First-principles data

According to transition-state theory on r2SCAN+rVV10, the etch step *RuO2F + *F → RuO2F2(g) (the Ru is an adatom, and takes F from the terrace) on Ru(0001) + 1.0 F nm⁻² (terrace) (lateral cell area of 1.01 nm²) (remark: not checked against measurements; a higher saddle may lie on the way; the products lie above the transition state) has a log10 of the rate constant of crossing the barrier in s⁻¹ (25 °C) of 5.8, a log10 of the rate constant of crossing the barrier in s⁻¹ (250 °C) of 8.9 and a log10 of the rate constant of crossing the barrier in s⁻¹ (600 °C) of 10.5.
At the transition-state theory on r2SCAN+rVV10 level, the reaction H2O(g) → OH* + H* (dissociative adsorption; OH goes to the Si atom and H to the C atom) at an atom of a step's edge and a top atom bonded to it (bare C and bare Si) on 4H-SiC(0001) with bilayer-height steps and H termination away from the reaction site (2.62 nm² slab cell) (remark: this method missed its lab check on barriers) shows a log10 of the rate constant of crossing the barrier in s⁻¹ (from the adsorbed state, 1100 °C) of 12.0, a log10 of the rate constant of crossing the barrier in s⁻¹ (from the adsorbed state, 1350 °C) of 12.1 and a log10 of the rate constant of crossing the barrier in s⁻¹ (from the adsorbed state, 1600 °C) of 12.2.
At the transition-state theory on RPBE//r2SCAN+rVV10 level, the reaction C (second layer) + Ge (top layer) → C (top layer) + Ge (second layer) (direct exchange between the top two layers; the two bonded atoms swap places directly, with no adatom or vacancy to help) on Ge(001)-(2×1)-H surface (2.56 nm² slab cell) (remark: not checked against measurements; a structure isn't fully relaxed; the path was followed in a higher electronic state) shows a log10 of the rate constant of crossing the barrier in s⁻¹ (300 °C) of -8.9, a log10 of the rate constant of crossing the barrier in s⁻¹ (400 °C) of -5.6 and a log10 of the rate constant of crossing the barrier in s⁻¹ (500 °C) of -3.0.
According to transition-state theory on rev-vdW-DF2//r2SCAN+rVV10, the reaction HfCl3* → HfCl2* + Cl* (further dissociation; following HfCl4 → HfCl3* + Cl*; the grafted Hf is bonded to two O of the surface) on bare (-111) surface of monoclinic HfO2 (1.31 nm² slab cell) (remark: not checked against measurements) has a log10 of the rate constant of crossing the barrier in s⁻¹ (from the start of the path, 100 °C) of 5.0, a log10 of the rate constant of crossing the barrier in s⁻¹ (from the start of the path, 200 °C) of 6.5, a log10 of the rate constant of crossing the barrier in s⁻¹ (from the start of the path, 300 °C) of 7.5 and a log10 of the rate constant of crossing the barrier in s⁻¹ (from the start of the path, 400 °C) of 8.2.
According to transition-state theory on r2SCAN+rVV10, the reaction N-AlMeCl* + NH3 → N-AlCl(NH2)* + CH4 (co-reactant's ligand exchange; following N-H* + AlMe2Cl → N-AlMeCl* + CH4; the grafted Al is bonded to one N and two NH2 of the surface) on β-Si3N4 (0001) surface with NH2 and NH densities of 6.0 and 6.0 nm⁻², respectively (1.50 nm² slab cell) (remark: this method missed its lab check on barriers) has a log10 of the rate constant of crossing the barrier in s⁻¹ (from the adsorbed state, 300 °C) of 1.2 and a log10 of the rate constant of crossing the barrier in s⁻¹ (from the adsorbed state, 400 °C) of 2.9.
At the transition-state theory on rev-vdW-DF2//r2SCAN+rVV10 level, the reaction O-H* + SiMe(OMe)3 → O-SiMe(OMe)2* + MeOH (first ligand exchange) on alpha-cristobalite SiO2 (101) surface, single silanol coverage 4.9 /nm² (1.63 nm² slab cell) (remark: r2SCAN+rVV10 missed its lab check on barriers; a higher saddle may lie on the way) shows a log10 of the rate constant of crossing the barrier in s⁻¹ (from the adsorbed state, 100 °C) of -1.5, a log10 of the rate constant of crossing the barrier in s⁻¹ (from the adsorbed state, 200 °C) of 1.2, a log10 of the rate constant of crossing the barrier in s⁻¹ (from the adsorbed state, 300 °C) of 3.0 and a log10 of the rate constant of crossing the barrier in s⁻¹ (from the adsorbed state, 400 °C) of 4.2.
According to transition-state theory on HSE06-D3(BJ)//r2SCAN+rVV10 with a ωB97M-V cluster correction, the reaction SnCl4(g) + H* → SnCl3* + HCl(g) (exchange with a surface group; the two bonds swap partners) at a surface Si atom on Si(111) covered with adsorbed hydrogen (periodic cell with a 1.15 nm² cross section) (remark: not checked against measurements; other bonds change too) has a log10 of the rate constant of crossing the barrier in s⁻¹ (from the adsorbed state, 800 °C) of 3.6 and a log10 of the rate constant of crossing the barrier in s⁻¹ (from the adsorbed state, 1000 °C) of 5.0.
At the transition-state theory on ωB97M-V//r2SCAN+rVV10 level, the reaction Mg(C5H5)2(g) + H* → MgC5H5* + C5H6(g) (exchange with a surface group; the molecule's C atom bonds to the surface group's H atom, and the rest of the molecule stays on the surface) at a surface N adatom on H-covered In0.25Ga0.75N(0001)-2×2 with N adatoms (1.11 nm² cell) (remark: not checked against measurements; one random arrangement of the alloy; the products lie above the transition state) shows a log10 of the rate constant of crossing the barrier in s⁻¹ (from the adsorbed state, 700 °C) of 2.4, a log10 of the rate constant of crossing the barrier in s⁻¹ (from the adsorbed state, 900 °C) of 4.2 and a log10 of the rate constant of crossing the barrier in s⁻¹ (from the adsorbed state, 1100 °C) of 5.5.
At the transition-state theory on HSE06-D3(BJ)//r2SCAN+rVV10 level, the reaction O-Zr(NEtMe)3* + H2O → O-Zr(NEtMe)2(OH)* + HNEtMe (co-reactant's ligand exchange; following O-H* + Zr(NEtMe)4 → O-Zr(NEtMe)3* + HNEtMe; the grafted Zr is bonded to one O and one OH of the surface) on amorphous InGaZnO4 with 6.9 OH per nm² (1.16 nm² cell) (remark: r2SCAN+rVV10 missed its lab check on barriers; a barrierless path may exist; a lower path may exist; one patch of a glass that a learned potential made) shows a log10 of the rate constant of crossing the barrier in s⁻¹ (from the adsorbed state, 100 °C) of 8.9, a log10 of the rate constant of crossing the barrier in s⁻¹ (from the adsorbed state, 200 °C) of 9.7, a log10 of the rate constant of crossing the barrier in s⁻¹ (from the adsorbed state, 300 °C) of 10.1 and a log10 of the rate constant of crossing the barrier in s⁻¹ (from the adsorbed state, 400 °C) of 10.5.
At the transition-state theory on rev-vdW-DF2//r2SCAN+rVV10 level, the reaction AsH3(g) → AsH2* + H* (dissociative adsorption) at the two atoms of one dimer (bare Si and bare Si) on clean silicon (001) 2×1 surface with one arsenic atom in the nearest like top-layer site not bonded to the site (2.36 nm² slab cell) (remark: r2SCAN+rVV10 missed its lab check on barriers; a lower path may exist; the adsorbed state is at another site) shows a log10 of the rate constant of crossing the barrier in s⁻¹ (from the adsorbed state, 400 °C) of 8.4, a log10 of the rate constant of crossing the barrier in s⁻¹ (from the adsorbed state, 600 °C) of 9.4, a log10 of the rate constant of crossing the barrier in s⁻¹ (from the adsorbed state, 800 °C) of 10.0 and a log10 of the rate constant of crossing the barrier in s⁻¹ (from the adsorbed state, 1000 °C) of 10.4.
According to transition-state theory on rev-vdW-DF2//r2SCAN+rVV10, the reaction O-H* + Ta(NtBu)(NEt2)3 → O-Ta(NtBu)(NEt2)2* + HNEt2 (first ligand exchange) on hydroxylated hexagonal La2O3(0001) surface with 10.0 OH/nm² (1.20 nm² slab cell) (remark: r2SCAN+rVV10 missed its lab check on barriers; crowded by its periodic images) has a log10 of the rate constant of crossing the barrier in s⁻¹ (from the adsorbed state, 100 °C) of 10.3, a log10 of the rate constant of crossing the barrier in s⁻¹ (from the adsorbed state, 200 °C) of 10.8, a log10 of the rate constant of crossing the barrier in s⁻¹ (from the adsorbed state, 300 °C) of 11.1 and a log10 of the rate constant of crossing the barrier in s⁻¹ (from the adsorbed state, 400 °C) of 11.4.
At the transition-state theory on RPBE//r2SCAN+rVV10 level, the ligand transfer O* + NbCl5 → O-NbCl4* + Cl*, which hands Cl to a top Zr atom (originally bonded to 6 O) on pristine monoclinic ZrO2(-111) (lateral cell area of 1.33 nm²) (remark: not checked against measurements; a higher saddle may lie on the way) shows a log10 of the rate constant of crossing the barrier in s⁻¹ (from the adsorbed state, 150 °C) of 9.3, a log10 of the rate constant of crossing the barrier in s⁻¹ (from the adsorbed state, 250 °C) of 9.9 and a log10 of the rate constant of crossing the barrier in s⁻¹ (from the adsorbed state, 350 °C) of 10.3.
At the transition-state theory on r2SCAN+rVV10 level, the reaction H* + H* → H2(g) (recombinative desorption) at the two atoms of one dimer (Si-H and Ge-H) on H-covered Si0.5Ge0.5(001)-2×1, strained to the lattice of Si (−2.0%) (2.36 nm² cell) (remark: this method missed its lab check on barriers; a higher saddle may lie on the way; one random arrangement of the alloy; other bonds change too; the surface rearranged as it relaxed) shows a log10 of the rate constant of crossing the barrier in s⁻¹ (400 °C) of -2.7, a log10 of the rate constant of crossing the barrier in s⁻¹ (600 °C) of 1.0, a log10 of the rate constant of crossing the barrier in s⁻¹ (800 °C) of 3.4 and a log10 of the rate constant of crossing the barrier in s⁻¹ (1000 °C) of 5.0.
At the transition-state theory on HSE06-D3(BJ)//r2SCAN+rVV10 level, the reaction NH3(g) → NH2* + H* (dissociative adsorption; NH2 goes to the Ga atom and H to the N atom) at two bonded surface atoms (bare Ga and bare N) on bare GaN(10-10) surface (1.32 nm² slab cell) (remark: r2SCAN+rVV10 missed its lab check on barriers) shows a log10 of the rate constant of crossing the barrier in s⁻¹ (from the adsorbed state, 700 °C) of 9.5, a log10 of the rate constant of crossing the barrier in s⁻¹ (from the adsorbed state, 900 °C) of 10.1 and a log10 of the rate constant of crossing the barrier in s⁻¹ (from the adsorbed state, 1100 °C) of 10.6.
According to transition-state theory on rev-vdW-DF2//r2SCAN+rVV10, the etch step *Ga + *OH + HF(g) + H2O(g) → *Ga-F + H2O(g) + H2O(g) (HF turning OH into H2O, with H2O as the proton's relay) on GaAs(110), with one OH on each top Ga and one H on each top As (1.35 nm² cell) (remark: not checked against measurements; the products lie above the transition state; the surface is metastable, as it has a lower form) has a log10 of the rate constant of crossing the barrier in s⁻¹ (from the adsorbed state, 25 °C) of 9.2, a log10 of the rate constant of crossing the barrier in s⁻¹ (from the adsorbed state, 250 °C) of 10.4 and a log10 of the rate constant of crossing the barrier in s⁻¹ (from the adsorbed state, 600 °C) of 11.1.
At the transition-state theory on rev-vdW-DF2//r2SCAN+rVV10 level, the reaction SiH2Cl2(g) → SiHCl2* + H* (dissociative adsorption; SiHCl2 goes to the Si atom and H to the Ga atom) at the two atoms of one dimer (bare Si and bare Ga) on clean silicon (001) surface with a 2×1 reconstruction (2.36 nm² slab cell) (remark: r2SCAN+rVV10 missed its lab check on barriers) shows a log10 of the rate constant of crossing the barrier in s⁻¹ (from the adsorbed state, 800 °C) of 8.7 and a log10 of the rate constant of crossing the barrier in s⁻¹ (from the adsorbed state, 1000 °C) of 9.2.
According to transition-state theory on RPBE//r2SCAN+rVV10, the reaction CH3* + H* → CH4(g) (recombinative desorption) at two bonded surface atoms (Sc-CH3 and N-H) on otherwise clean GaN(10-10) (1.32 nm² cell) (remark: r2SCAN+rVV10 missed its lab check on barriers) has a log10 of the rate constant of crossing the barrier in s⁻¹ (700 °C) of 7.7, a log10 of the rate constant of crossing the barrier in s⁻¹ (900 °C) of 8.5 and a log10 of the rate constant of crossing the barrier in s⁻¹ (1100 °C) of 9.0.
At the transition-state theory on ωB97M-V//r2SCAN+rVV10 with a CCSD(T) cluster correction level, the reaction Ge-H* + ZnEt2 → Ge-ZnEt* + C2H6 (ligand exchange on a hydrogen-ended surface) on H-passivated Ge(100)-(2×1), each dimer atom bonded to one H (1.28 nm² slab cell) (remark: not checked against measurements) shows a log10 of the rate constant of crossing the barrier in s⁻¹ (from the adsorbed state, 100 °C) of -5.5, a log10 of the rate constant of crossing the barrier in s⁻¹ (from the adsorbed state, 200 °C) of -1.6, a log10 of the rate constant of crossing the barrier in s⁻¹ (from the adsorbed state, 300 °C) of 0.9 and a log10 of the rate constant of crossing the barrier in s⁻¹ (from the adsorbed state, 400 °C) of 2.7.
At the transition-state theory on RPBE//r2SCAN+rVV10 level, the reaction O-H* + O-AlMe2* → (O)2AlMe* + CH4 (later ligand exchange; following O-H* + AlMe3 → O-AlMe2* + CH4; the grafted Al is bonded to one O and one OH of the surface) on hydroxylated (0001) surface of α-Al2O3 with a bridging OH density of 15.3 nm⁻² (1.37 nm² slab cell) (remark: r2SCAN+rVV10 missed its lab check on barriers) shows a log10 of the rate constant of crossing the barrier in s⁻¹ (100 °C) of 4.2, a log10 of the rate constant of crossing the barrier in s⁻¹ (200 °C) of 6.1, a log10 of the rate constant of crossing the barrier in s⁻¹ (300 °C) of 7.3 and a log10 of the rate constant of crossing the barrier in s⁻¹ (400 °C) of 8.2.